Calculated properties

Q: What does r2SCAN+rVV10 give for a Hf atom (in Cl2HHf; bonded to H and 2 Cl, and to 2 O of the surface) of the adsorbed product of the step O-HfCl3* + H2 → O-HfHCl2* + HCl (earlier: HfCl4 binds at O-H and loses Cl as HCl) on OH-terminated α-cristobalite SiO₂(101) bearing 4.9 single Si–OH groups per square nanometer (coverage 0.61 per nm²) (remark: the product may have lower forms)?
A: The length of the Hf–H bond is 1.84 Å, the length of the shortest hafnium–chlorine bond is 2.32 Å, the largest bonded Hf–Cl distance is 2.40 Å, the shortest Hf–O bond length to the surface is 1.92 Å, the length of the longest bond from hafnium to surface oxygen is 2.30 Å and the z coordinate relative to the highest non-hydrogen atom of the slab without adsorbate is 1.2 Å.